Computed values

Heusler MnCo2Si [Fm-3m], Zr substituting for Co, 1 in 16 | OFR2 | density of states within about 0.4 eV of the Fermi level: 0.379 states/eV per atom | spin polarisation near the Fermi level: 32.85 % | net spin moment of the cell: 40.63 μB | largest spin moment on one atom: 3.149 μB
MnRh2TeO8 [P2/m] | optB88-vdW | density of states within about 0.4 eV of the Fermi level: 0.409 states/eV per atom | spin polarisation near the Fermi level: -0.19 % | largest spin moment on one atom: 2.185 μB
FeMnAl2 [P4/mmm, tetragonal], Zn-on-Fe substitution, 1/8 substitution | PBEsol | density of states within about 0.4 eV of the Fermi level: 0.820 states/eV per atom | spin polarisation near the Fermi level: -26.64 % | net spin moment of the cell: 16.88 μB | largest spin moment on one atom: 2.409 μB
Hf3AlCN [P-3m1, trigonal] | SG4 (remark: doubtful: the average over energy may be far from the value at the Fermi level itself, and can even change the other way) | density of states within about 0.4 eV of the Fermi level: 0.345 states/eV per atom